v2-sregTM gives HfSnS3Se (space group Cm) (-1.6% uniaxial deformation along [010]) a calculated E_gap of 0.00 eV.

rVV10 gives C10H12Br2CuN4O2 (space group P-1) a calculated E_gap of 0.48 eV.

r2SCAN+D3(BJ) predicts that Ti2Sn3S6Se4 (space group P3m1) has a calculated E_gap of 0.36 eV.

DFT (PBEsol) gives SnTe2 (tin telluride) (space group Pa-3) (+3% equibiaxial strain in (111)) a calculated E_gap of 0.00 eV.

HSE06 hybrid DFT predicts that ZrPo (space group P63/mmc) (+1.5% uniaxial deformation along [1-100]) has a calculated E_gap of 0.00 eV.

HSE06 hybrid DFT predicts that Sr2AgO2I (space group R-3m) has a calculated E_gap of 3.80 eV.

TPSS gives Zr3PtPdNiAl3 (space group P-62m) a calculated E_gap of 0.00 eV.

HSE06 hybrid DFT predicts that Ag2ZnSiSSe3 (space group P1) has a calculated E_gap of 2.18 eV.

PBEsol+DMFT gives W2Ru intermetallic (space group I4/mmm) a calculated E_gap of 0.00 eV.

TPSS gives ordered Sn0.5Ge0.5O2 (space group Cmmm) a calculated E_gap of 1.00 eV.

HSE06 hybrid DFT gives BaMgIn3 intermetallic (space group I-4m2) (uniaxially strained by +1.5% along [100], zero transverse strain) a calculated E_gap of 0.00 eV.

HSE06 hybrid DFT predicts that Ca2ScTaO6 (calcium scandium tantalum oxide) (space group P4/mmm) has a calculated E_gap of 3.25 eV.

r2SCAN+rVV10 predicts that SiSe (space group F-43m) has a calculated E_gap of 0.00 eV.

revM06 predicts that Al2GaTe3 (aluminum gallium telluride) (space group C2/m) has a calculated E_gap of 3.35 eV.

SOGGA gives Ag5Si (silver silicide) (space group Amm2) (+1% uniaxial deformation along [100]) a calculated E_gap of 0.00 eV.

optPBE-vdW gives RhPd (space group I41/amd) a calculated E_gap of 0.00 eV.